DFT results

| Crystal | Symmetry | Method | Result |
|---|---|---|---|
| YAgW<sub>2</sub>O<sub>8</sub> (yttrium silver tungsten oxide) | No. 2 | DFT-r2SCAN | shear modulus G 41.2 GPa; Young's modulus 108 GPa; Poisson ratio 0.31; mass per unit volume 7.45 g/cm3; bulk modulus 76.9 GPa; universal anisotropy factor A<sub>U</sub> 3.1 |
| K<sub>2</sub>PuO<sub>2</sub>F<sub>4</sub> | No. 12 | DFT-r2SCAN | minimum plutonium–oxygen bond distance d<sub>min</sub> 1.76 Å; minimum plutonium–fluorine bond distance d<sub>min</sub> 2.20 Å; minimum potassium–fluorine bond distance d<sub>min</sub> 2.73 Å |